{"compound": "orthorhombic CaGeO₃ perovskite", "system": "-2.25% equibiaxial strain in (100), other strain components zero", "method": "OFR2", "calculated smallest direct gap [eV]": 2.996}
{"compound": "Ti3AsN", "space_group": "P63/mmc", "method": "HSE06", "density of states within about 0.2 eV of the Fermi level [states/eV per atom]": 0.775}